r2SCAN+SOC run on MoN3Y (100) surface (Ama2, no. 40), 7.4 Å film finished: EA = 2.5 eV
WC run on AgAlS4Zn2 (I-42m, no. 121), Au at the Zn position (Au_Zn), 1 in 8 (remark: doubtful: it includes the strain energy of another functional's geometry) finished: substitutional energy = 2.6 eV
LDA run on Co2PtCu5 (Cmmm), Ru substituting for Co (next to 2 Co and 10 Cu), 1 in 8 finished: density of states within about 0.4 eV of the Fermi energy = 0.972 states/eV per atom, spin polarization near the Fermi level = -56.77 %, largest atomic spin magnetic moment = 1.564 μ_B
HISS run on AgAlSSe (I212121) finished: calculated largest energy gap near the Fermi level = 3.255 eV, calculated ε(lowest unoccupied) − ε(highest occupied) = 3.255 eV
HSE12s+SOC run on ullmannite-type BiIrSe (001) surface, 12.6 Å film finished: calculated minimum direct band gap = 0.702 eV
r²SCAN run on ordered PbSe0.5Te0.5 (R3m, no. 160) finished: ΔE_f = -0.5 eV atom⁻¹
LDA run on FeTa4Zn (101) surface (P4/mcc, no. 124), 7.8 Å film finished: work function Φ = 4.0 eV
PBEsol run on CoMn5 (100) surface (Cmmm, no. 65), 5.2 Å film (remark: doubtful) finished: γ_surf = 3.4 J/m2
TASK run on Ta3Sn (Pm-3n) finished: density of states within about 0.4 eV of the Fermi energy = 0.892 states/eV per atom
v2-sregTM run on Co3Ga4 (R-3m), (0001) surface, 19.2 Å film finished: calculated band-gap energy = 0.0 eV
PBEsol run on Rh5Sb4Sr2 (Fmmm, no. 69), Ge at the Sb position (Ge_Sb), 1 in 12 finished: substitutional energy = -0.4 eV
OFR2 run on RhP3 (Im-3), Ru substituting for Rh, 1 in 8 finished: density of states within about 0.4 eV of the Fermi energy = 0.124 states/eV per atom
BEEF-vdW run on ordered RbMg0.5Cd0.5F3 (110) surface (Fm-3m, no. 225), 11.9 Å film finished: valence band maximum below the vacuum level = 7.2 eV
HSE06 run on Hg3STe2 (010) surface (Cmc21, no. 36), 3.8 Å film finished: calculated band-gap energy = 1.7 eV
PET-MAD-S 1.6+D3(BJ) (machine-learned potential) run on ordered W0.8Mo0.2S1.2Te0.8 (Cm, no. 8), atomically thin sheet, 2 layers finished: energy of cleavage = 0.5 J/m2
optB88-vdW run on In2ScZn, thin film exposing the (001) face, about 7 Å thick ({0001} on the underlying hexagonal axes), with Ga for the outermost In finished: work function Φ = 4.0 eV